Simulation summary

We ran DFT-r2SCAN on the Zn3AuCa(110) surface [Cmcm] (10.2 Å slab) and found that its mean nearest-neighbour distance is 2.638 Å, its slab thickness between the outermost nuclei is 8.343 Å and its minimum nearest-neighbour distance is 2.505 Å.
When a neutral Al-on-Au antisite in BaAuAl2Ge [I4mm] (25-atom cell) is calculated with MVS, the density of states within about 0.4 eV of the Fermi energy is 0.253 states/eV per atom.